Computed values

Zn_4 on O-terminated TiN(111), O filling every site of the next N layer, most stable flat-lying geometry
functional: r²SCAN+rVV10
remark: an idealized termination
minimum Zn–Zn distance within the cluster: 2.39 Å
shortest distance to a surface O atom: 2.00 Å
Bader net charge on the supported cluster (positive = electron-deficient): 1.59 e
net Hirshfeld spin moment of the cluster: 0.0 μ_B
adhesion energy relative to the free cluster frozen in its supported geometry (positive = bound): 4.09 eV

Zn_6/1T-HfS2 (monolayer), most stable flat-lying geometry
functional: r²SCAN+rVV10
minimum Zn–Zn distance within the cluster: 2.43 Å
shortest distance to a surface S atom: 2.55 Å
Bader net charge on the supported cluster (positive = electron-deficient): 1.45 e
net Hirshfeld spin moment of the cluster: 0.0 μ_B
adhesion energy relative to the free cluster frozen in its supported geometry (positive = bound): 4.52 eV